formula & case & theory & remark & SAM formation energy per molecule vs the unfunctionalized surface and gas-phase precursor (negative if exothermic) [eV] \\
\hline
bare Ag(111) & ordered monolayer of the carboxylic acid C12H22O2 (R-COOH → RCOO* + ½ H2, R = undec-10-enyl), 5.56 molecules per nm², 2 per cell & optB88-vdW on rev-vdW-DF2 geometries & not checked against measurements & -1.62 \\
bare NiAl(110) surface & ordered monolayer of the amine C10H6F17N (R-NH2 → RNH2*, R = 1H,1H,2H,2H-perfluorodecyl), 3.46 molecules per nm², 2 per cell & optB88-vdW on rev-vdW-DF2 geometries & not checked against measurements & -2.01 \\
hydroxylated rutile SnO2(110), with 4.7 terminal OH and 4.7 bridging OH per nm² & ordered monolayer of the aminosilane C22H49NSi (O-H* + R-SiMe2(NMe2) → O-SiMe2R* + HNMe2, R = octadecyl), 2.33 molecules per nm², 1 per cell & r²SCAN+rVV10 on rev-vdW-DF2 geometries & not checked against measurements; sensitive to the slab's thickness & -2.02 \\
Ir(111) (clean surface) & ordered monolayer of the phosphonic acid C6H6F9O3P (R-PO(OH)2 → RPO3H* + ½ H2, R = 1H,1H,2H,2H-perfluorohexyl), 3.14 molecules per nm², 2 per cell & BEEF-vdW on rev-vdW-DF2 geometries & not checked against measurements; a thicker slab probably binds a little more strongly & -1.22 \\